Q: What does LDA give for In_{Pb} in orthorhombic lead chloride (on 1 of 8 sublattice sites)?
A: The total magnetization of the cell is 1 μ_B and the maximum local spin moment is 0.437 μ_B.

Task: estimate the PBEsol+D3(BJ) result for a sheet of BiSbSeTe2 (R3m) (thickness 1 layer).
Answer: calculated smallest direct gap 1.088 eV